First-principles data

HSE06 ΔSCF gives a Zr atom (bonded to 6 O at 1.95 to 2.46 Å and 1 H at 1.98 Å; bonded to the added H; 1.4 Å into the amorphous ZrO2 from the interface) at interstitial H (charge -1; 3.1 Å into the amorphous ZrO2 from the interface) in a stack of amorphous ZrO2 on amorphous SiO2 (remark: atoms' shifts narrowly missed their lab check; one small model of the interface) a core-level Zr 3d binding-energy shift (relative to the same atom without the defect) of -0.65 eV.

LAK on r2SCAN geometries gives InGaZnO4 (R3m) with W on 4% of the In sites (4.9×10²⁰ cm⁻³) (crystal with Ga and Zn in separate layers, periodic array of neutral dopants, at the undoped r2SCAN lattice, site symmetry 3m, no spin-orbit coupling) (remark: not checked against measurements; dopant states pin the Fermi level, so the carrier count is an estimate) a shift on doping of the lowest level into which the conduction band edge splits (majority spin) of -0.024 eV, a spectral weight of the lowest level into which the conduction band edge splits (majority spin) of 87 %, a shift on doping of the second-lowest level into which the conduction band edge splits (majority spin) of 0.284 eV and a spectral weight of the second-lowest level into which the conduction band edge splits (majority spin) of 12 %.

HSE06 ΔSCF predicts that a Si atom (bonded to 1 N at 1.71 Å and 3 Si at 2.30 to 2.39 Å; bonded to the added N; 0.8 Å into the Si from the interface) at a Si dangling bond (backed by three Si, a centre of the Pb family) with added NH2 (charge 0; 0.1 Å into the amorphous SiO2 from the interface) in a stack of SiO2 on Si(001) (model 3) (remark: atoms' shifts narrowly missed their lab check; one small model of the interface; the frozen core made Si's shifts 12% too large in test molecules) has a core-level Si 2p binding-energy shift (relative to the mean line inside the Si without the defect) of 0.26 eV.

HSE06 predicts that the F–Sc complex (F(O)–Sc(Hf)) in HZO (Pc, No. 7) (polar orthorhombic phase, Hf and Zr in alternate (001) planes, charge +1, spin 1/2, on the O site with 2 Hf and 1 Zr at a mean 2.11 Å, about C1 symmetry, nucleus: O with 1 Hf at 2.02 Å, 1 Zr at 2.13 Å and 1 Sc at 2.14 Å, 2.78 Å from the atom with the most spin) (remark: a lower, rearranged state exists) has an isotropic ¹⁷O hyperfine coupling a of -4.32 MHz, an axial ¹⁷O hyperfine coupling b (A∥ = a + 2b) of -4.04 MHz, a quadrupole coupling eQVzz/h of ¹⁷O of 1.77 MHz, a field-gradient asymmetry η of 0.76, a net spin on the atom (in its Voronoi cell) of 0.021 electrons and a net s spin on the atom (in its PAW sphere) of 0.001 electrons.